Q: What does PBE0-D3(BJ)//ωB97X-D3(BJ) give for the Cl-loss channel forming InI2⁻ in DEA to gaseous InClI2 (remark: not checked against measurements)?
A: The thermodynamic threshold (T = 0 K) is 0.34 eV.

Q: What does B2GP-PLYP-D3(BJ)//ωB97X-D3(BJ) give for the gas-phase ion-pair formation e⁻ + In(NMe2) → In⁺ + NMe2⁻ + e⁻ (remark: not checked against measurements)?
A: The thermodynamic threshold (T = 0 K) is 7.83 eV.

Task: estimate the r²SCAN-D4//ωB97X-D3(BJ) result for the gas-phase DEA channel TiF(OH)2 + e⁻ → TiF(OH) + OH⁻ (remark: not checked against measurements).
Answer: thermodynamic threshold (T = 0 K) 3.54 eV

Q: What does CCSD(T)//ωB97X-D3(BJ) give for the gas-phase dissociative electron attachment e⁻ + SiCl2(SMe2) → SiCl(SMe2)⁻ + Cl (remark: not checked against measurements; a ground state's spin is unsure)?
A: The thermodynamic threshold (T = 0 K) is 3.51 eV.

Q: What does r²SCAN-D4//ωB97X-D3(BJ) give for the gas-phase dissociative electron attachment e⁻ + (SiMeCl2)2 → SiMeCl2⁻ + SiMeCl2 (parent molecule: 1,1,2,2-tetrachloro-1,2-dimethyldisilane) (remark: not checked against measurements)?
A: The thermodynamic threshold (T = 0 K) is 1.12 eV.

Q: What does r²SCAN-D4//ωB97X-D3(BJ) give for dissociative electron ionisation of isolated Al(SH)3 (products: Al(SH)2, SH⁺, 2 e⁻) (remark: not checked against measurements)?
A: The thermodynamic threshold (T = 0 K) is 14.19 eV.

Q: What does PBE0-D3(BJ)//ωB97X-D3(BJ) give for the reaction TaCl5(OH2)(g) + e⁻ → TaCl4(OH2)⁺(g) + Cl(g) + 2e⁻ (remark: not checked against measurements)?
A: The thermodynamic threshold (T = 0 K) is 10.44 eV.

Q: What does CCSD(T)//ωB97X-D3(BJ) give for the gas-phase dissociative electron attachment e⁻ + YH3 → YH2⁻ + H (remark: not checked against measurements; spin-contaminated)?
A: The thermodynamic threshold (T = 0 K) is 2.04 eV.

Task: estimate the PBE0-D3(BJ)//ωB97X-D3(BJ) result for the ionizing collision of an electron with a free HOCl molecule producing OH + Cl⁺ + 2e (remark: not checked against measurements).
Answer: thermodynamic threshold (T = 0 K) 15.29 eV

Q: What does B2GP-PLYP-D3(BJ)//ωB97X-D3(BJ) give for the gas-phase ion-pair formation e⁻ + RhCp(CO)(PF3) → Rh(CO)(PF3)⁺ + Cp⁻ + e⁻ (remark: not checked against measurements)?
A: The thermodynamic threshold (T = 0 K) is 10.07 eV.

Q: What does PBE0-D3(BJ)//ωB97X-D3(BJ) give for the ionizing collision of an electron with a free CuHCl molecule producing CuH + Cl⁺ + 2e (remark: not checked against measurements; the double hybrid and the other functionals disagree)?
A: The thermodynamic threshold (T = 0 K) is 15.52 eV.

Q: What does r²SCAN-D4//ωB97X-D3(BJ) give for the Cl-loss channel forming AlH⁻ in DEA to gaseous AlHCl (remark: not checked against measurements)?
A: The thermodynamic threshold (T = 0 K) is 3.57 eV.

Q: What does PBE0-D3(BJ)//ωB97X-D3(BJ) give for the electron-induced dipolar dissociation of gaseous VO(OH) into O⁻ and V(OH)⁺ (remark: not checked against measurements)?
A: The thermodynamic threshold (T = 0 K) is 11.65 eV.

Task: estimate the B2GP-PLYP-D3(BJ)//ωB97X-D3(BJ) result for the gas-phase dissociative electron attachment e⁻ + Co(allyl)(CO)2 → Co(CO)2⁻ + allyl (remark: not checked against measurements; the double hybrid and the other functionals disagree; a ground state's spin is unsure).
Answer: thermodynamic threshold (T = 0 K) 3.36 eV

Q: What does ωB97M-V//ωB97X-D3(BJ) give for the gas-phase dissociative electron attachment e⁻ + BMe2(CH2tBu) → BMe(CH2tBu) + CH3⁻ (remark: not checked against measurements)?
A: The thermodynamic threshold (T = 0 K) is 4.32 eV.

Q: What does ωB97M-V//ωB97X-D3(BJ) give for the gas-phase dissociative ionization e⁻ + Mo(NtBu)2(OH)2 → Mo(NtBu)2(OH)⁺ + OH + 2 e⁻ (remark: not checked against measurements)?
A: The thermodynamic threshold (T = 0 K) is 11.39 eV.